Calculated properties

We ran r2SCAN+rVV10 on Mn-substituted wurtzite ZnO (33.3% cation-site substitution) (zero stress, one Zn₃₂Mn₁₆O₄₈ special quasirandom structure (SQS)) (remark: an electronic state is unsure) and found that its volume per cation site is 24.37 Å³, its c/a is 1.605, its mean wurtzite internal parameter u is 0.3807 and its total magnetic moment of the cell (spin only, ferromagnetic initialization) is 80 μ_B.
When the aqueous cleavage of the Zn-O bond of Zn(OH)(H2O)2-OZn(OH)(H2O)2 (a cluster model of an oxide of In, Ga, Zn or Sn, such as IGZO or ITO) by Cl⁻ (pathway with the entering group first bound to the metal, at 1 M etchant with 3 more explicit waters) is calculated with LC-ωPBE-D3(BJ)/SMD//B3LYP-D4 (remark: this method missed its lab check; the metal has fewer neighbors than in many solids, so may react far more easily than its film; the metal may hold too few waters; ωB97M-V's barriers on metals are below measured ones; forms with a further bridge, which can be much lower, were left out), the log10 of the pseudo-first-order Eyring rate constant per bond in s⁻¹ at 25 °C and 1 mol/L etchant is 4.7.
When gaseous WO2(OH)(OtBu) (name: (tert-butoxo)(hydroxo)dioxotungsten) is calculated with G0W0@ωB97X-D3(BJ)//ωB97X-D3(BJ) (remark: not checked against measurements), the ionisation energy of occupied level 1, counted from the highest, degenerate levels grouped is 11.0 eV, the ionisation energy of occupied level 2, counted from the highest, degenerate levels grouped is 11.4 eV, the ionisation energy of occupied level 3, counted from the highest, degenerate levels grouped is 11.8 eV, the ionisation energy of occupied level 4, counted from the highest, degenerate levels grouped is 12.3 eV, the ionisation energy of occupied level 5, counted from the highest, degenerate levels grouped is 12.7 eV and the ionisation energy of occupied level 6, counted from the highest, degenerate levels grouped is 13.1 eV.
When an O atom (bonded to 1 Si at 1.61 Å and 1 Zr at 2.05 Å with an angle of 95°; 2.1 Å from the defect's centre; 2.4 Å into the amorphous SiO2 from the SiO2/ZrO2 interface nearest the channel's upper face) at interstitial H (charge -1; 2.8 Å into the amorphous SiO2 from the Si/SiO2 interface at the channel's upper face) in a stack of ZrO₂-on-SiO₂ dielectric stack on the (001) surface of silicon is calculated with PBEsol ΔSCF on HSE06 geometries (remark: atoms' shifts narrowly missed their lab check; one small model of the interface; atoms move off their sites), the E_B(O 1s, with defect) − E_B(O 1s, same atom without defect) is -2.12 eV, the O 1s core-level shift in the initial-state approximation, with respect to the same atom in the absence of the defect is -1.54 eV and the final-state term of ΔE_B(O 1s) relative to the same atom in the defect-free model is -0.58 eV.
When one Cr atom on free-standing monolayer 1H-MoS2 with one S vacancy in the upper face, at 6% biaxial tension is calculated with HSE06+rVV10 on r2SCAN+rVV10 geometries (remark: the same calculation in r2SCAN+rVV10 missed its lab check), the adsorption energy at the most stable site, relative to the isolated atom (positive = bound) is 3.00 eV, the energy at the penetration transition state, referenced to the free atom is -2.16 eV, the energy change from an adatom on the pristine sheet to the most stable site is -0.70 eV and the ΔE_TS for passing through the sheet (ref. adatom on pristine sheet) is 0.15 eV.
We ran r2SCAN on an O atom (bonded to 3 Ga at 1.85 to 1.95 Å) in amorphous Ga₂O₃ (pristine, quenched model 5) (remark: such values missed their lab check; a learned potential made the glass) and found that its C_Q(¹⁷O) is 4.89 MHz and its electric field gradient asymmetry parameter is 0.80.
We ran ωB97M-V//ωB97X-D3(BJ) on gaseous Rh(CO)(thf) (name: carbonyl(tetrahydrofuran)rhodium) (remark: not checked against measurements) and found that its electron affinity (adiabatic) is 0.57 eV.
When an O atom (neighbours In at 2.08 Å (which has 4 O), In at 2.10 Å (6 O), In at 2.11 Å (5 O), In at 2.23 Å (6 O); 2.82 Å from the defect) at an O vacancy (charge +2; the missing O was bonded to 4 In; nearest metals In at 2.4 Å, In at 2.6 Å, In at 2.6 Å, In at 2.7 Å and Ga at 3.8 Å) in non-crystalline In–Ga–Zn oxide with [In]:[Ga]:[Zn] = 3:2:1 (broadened by 1 eV, energy scale aligned to the experimental peak of ZnO) is calculated with r2SCAN with a full core hole (remark: not checked against measurements; a learned potential made the glass), the oxygen K-edge photoabsorption cross section at peak 1 of 4 is 0.79 Mb, the oxygen K-edge photoabsorption cross section at peak 2 of 4 is 0.88 Mb, the oxygen K-edge X-ray absorption cross section at peak 3 of 4 is 0.84 Mb and the O K-edge XAS peak cross-section (peak 4 of 4) is 0.70 Mb.